Calculated properties

Ge1 Ni4 O8 Ti1 [R3m] by HSE => calculated band-gap energy 2.99 eV
Bi2 S6 Se2 Sr5 [P-3m1] by r²SCAN+rVV10 => mean atomic volume 27.5 A^3/atom